First-principles data

At the r2SCAN+rVV10 level, At6 Cs2 Ta1 (space group #139) shows an electric field gradient Vzz at Cs of -1.43 ×10²¹ V/m², a η of the EFG at Cs of 0.00, a Cs NQCC (absolute value) of 0.118 MHz, a highest Cs NQR frequency of 0.025 MHz, an electric field gradient Vzz at Ta of 21.5 ×10²¹ V/m² and a η of the EFG at Ta of 0.00. According to r2SCAN+rVV10, Br3 O1 Sc2 (space group #12) has an electric field gradient Vzz at O of -0.70 ×10²¹ V/m², a η of the EFG at O of 0.46, an O NQCC (absolute value) of 0.431 MHz and a highest O NQR frequency of 0.125 MHz. At the DFT-r2SCAN level, V3MoMn4 (space group Pmmm) shows an electric field gradient Vzz at Mo of -1.59 ×10²¹ V/m², a η of the EFG at Mo of 0.53, a Mo NQCC (absolute value) of 0.847 MHz and a highest Mo NQR frequency of 0.242 MHz. At the DFT-r2SCAN level, Ga1 Hf4 Ni1 (space group #97) shows an electric field gradient Vzz at Hf of -11.9 ×10²¹ V/m², a η of the EFG at Hf of 0.95, a Hf NQCC (absolute value) of 974 MHz, a highest Hf NQR frequency of 188 MHz, an electric field gradient Vzz at Ni of 0.55 ×10²¹ V/m² and a η of the EFG at Ni of 0.00. According to DFT-r2SCAN, In1 Ir2 La6 (space group #12) has an electric field gradient Vzz at In of -2.22 ×10²¹ V/m², a η of the EFG at In of 0.31, an In NQCC (absolute value) of 41.4 MHz and a highest In NQR frequency of 6.84 MHz. According to DFT-r2SCAN, Al3 La3 Ru1 Sn2 (space group #189) has an electric field gradient Vzz at La of -4.86 ×10²¹ V/m², a η of the EFG at La of 0.78, a La NQCC (absolute value) of 24.2 MHz, a highest La NQR frequency of 4.85 MHz, an electric field gradient Vzz at Ru of -3.46 ×10²¹ V/m² and a η of the EFG at Ru of 0.00. At the DFT-r2SCAN level, MgPtNbO6 (space group P42nm) shows an electric field gradient Vzz at Mg of 0.59 ×10²¹ V/m², a η of the EFG at Mg of 0.42, a Mg NQCC (absolute value) of 2.86 MHz, a highest Mg NQR frequency of 0.829 MHz, an electric field gradient Vzz at Nb of 3.58 ×10²¹ V/m² and a η of the EFG at Nb of 0.39. At the DFT-r2SCAN level, Ag3 Ca2 Y1 (space group #65) shows an electric field gradient Vzz at Ca of 0.59 ×10²¹ V/m², a η of the EFG at Ca of 0.11, a Ca NQCC (absolute value) of 0.578 MHz, a highest Ca NQR frequency of 0.124 MHz, an electric field gradient Vzz at Y of -2.32 ×10²¹ V/m² and a η of the EFG at Y of 0.15. At the DFT-r2SCAN level, Cu5 Ni4 (space group #139) shows an electric field gradient Vzz at Ni of -0.61 ×10²¹ V/m², a η of the EFG at Ni of 0.16, a Ni NQCC (absolute value) of 2.39 MHz and a highest Ni NQR frequency of 1.20 MHz. At the r2SCAN+rVV10 level, Pd1 S2 Se4 Ta2 (space group #12) shows an electric field gradient Vzz at Ta of -12.2 ×10²¹ V/m², a η of the EFG at Ta of 0.90, a Ta NQCC (absolute value) of 934 MHz, a highest Ta NQR frequency of 183 MHz, an electric field gradient Vzz at S of -1.82 ×10²¹ V/m² and a η of the EFG at S of 0.84. According to DFT-r2SCAN, Ca2ZnN (space group Cmcm) has an electric field gradient Vzz at Zn of -6.44 ×10²¹ V/m², a η of the EFG at Zn of 0.17, a Zn NQCC (absolute value) of 19.0 MHz, a highest Zn NQR frequency of 5.66 MHz, an electric field gradient Vzz at N of -1.00 ×10²¹ V/m² and a η of the EFG at N of 0.99. According to r2SCAN+rVV10, Cd1 Cs1 S3 Y1 (space group #63) has an electric field gradient Vzz at Cs of 6.67 ×10²¹ V/m², a η of the EFG at Cs of 0.22, a Cs NQCC (absolute value) of 0.553 MHz, a highest Cs NQR frequency of 0.118 MHz, an electric field gradient Vzz at Y of 4.23 ×10²¹ V/m² and a η of the EFG at Y of 0.67. At the DFT-r2SCAN level, Ca2 Mg1 S4 Y1 (space group #10) shows an electric field gradient Vzz at Y of 1.29 ×10²¹ V/m², a η of the EFG at Y of 0.64, an electric field gradient Vzz at Mg of 0.22 ×10²¹ V/m², a η of the EFG at Mg of 0.81, a Mg NQCC (absolute value) of 1.05 MHz and a highest Mg NQR frequency of 0.287 MHz. According to r2SCAN+rVV10, K3 Pa1 Se4 (space group #65) has an electric field gradient Vzz at Pa of -27.6 ×10²¹ V/m² and a η of the EFG at Pa of 0.84. According to DFT-r2SCAN, H6 K2 Ni1 (space group #225) has an electric field gradient Vzz at K of 0.00 ×10²¹ V/m², an electric field gradient Vzz at Ni of 0.00 ×10²¹ V/m², an electric field gradient Vzz at H of 1.16 ×10²¹ V/m², a η of the EFG at H of 0.00, a H NQCC (absolute value) of 0.080 MHz and a highest H NQR frequency of 0.060 MHz. According to r2SCAN+rVV10, Ba1 Se3 Zr1 (space group #20) has an electric field gradient Vzz at Ba of 5.02 ×10²¹ V/m², a η of the EFG at Ba of 0.02, a Ba NQCC (absolute value) of 28.6 MHz, a highest Ba NQR frequency of 14.3 MHz, an electric field gradient Vzz at Zr of -5.90 ×10²¹ V/m² and a η of the EFG at Zr of 0.15.